Computed values

compound, space group, functional, result
Ga3Al, Pm-3m, r²SCAN, "r.m.s. velocity on the Fermi surface 16.03 10⁵ m/s; ωp,a 12.13 eV; b-axis plasma frequency 12.13 eV; plasma frequency along the c axis 12.13 eV"
HfSnO4, Pc, DD-RSH-CAM with spin-orbit coupling, theoretical band gap 5.83 eV
(321)-oriented LiLaMg2 surface, Fm-3m, r²SCAN, surface energy 0.79 J m-2
Sr2La3B24H4, I4/mmm, r²SCAN, spectral width of the transparent region above the lowest plasmon frequency 0.51 eV; spectral width of the hyperbolic region 0.53 eV; C* 14; CIELAB L* 52; CIE a* -9; CIELAB b* -11